compound; symmetry; system; theory; remark; surface energy γ [J m⁻²]
Y2Ga(112); #62; -; r2SCAN+rVV10; perhaps lowered by a distortion; 1.30
Ti2MoAu(001); #123; -; r2SCAN; -; 1.78
Cd2Sn2Sb3P(111); #5; -; r2SCAN; -; 0.44
Nb2Mn3Al; P63/mmc; (10-10) surface; r2SCAN; -; 2.31